Calculated properties

| Compound | Symmetry | Case | Theory | Result |
|---|---|---|---|---|
| SnGe2N4 | Imma | - | DFT (PBE) | longest distance from Sn to its first shell of neighbours 2.161 Å |
| SnBi | Cmce, #64 | uniaxial strain ∥ [010]: -0.75% | DFT (PBE) | longest distance from Sn to its first shell of neighbours 3.699 Å; mean transverse strain 0.269 % |
| Sr2ZrSnO6 | C2/m | +0.75% biaxial strain in the (001) plane | DFT (PBE) | longest distance from Sn to its first shell of neighbours 2.097 Å; strain normal to the (001) plane -0.548 % |
| VSnS4 | Cmmm | at 3 GPa | DFT (PBEsol) | longest distance from Sn to its first shell of neighbours 2.542 Å; change in volume -3.143 % |
| SnSSe | Cm | +2.4% biaxial strain in the (100) plane | PBE+D3(BJ) | longest distance from Sn to its first shell of neighbours 2.738 Å; strain normal to the (100) plane -2.364 % |
| SnSi$_2$O$_6$ | C2, #5 | uniaxial strain ∥ [100]: -1% | DFT (PBE) | longest distance from Sn to its first shell of neighbours 1.953 Å; mean transverse strain 0.253 % |
| SnPbGe$_2$ | Pmm2, #25 | uniaxial strain ∥ [001]: +1.6% | DFT (PBE) | longest distance from Sn to its first shell of neighbours 2.930 Å; mean transverse strain -0.531 % |
| AuCuSn$_8$ | C222, #21 | uniaxial strain ∥ [010]: -0.8% | DFT (PBE) | longest distance from Sn to its first shell of neighbours 3.124 Å; mean transverse strain 0.282 % |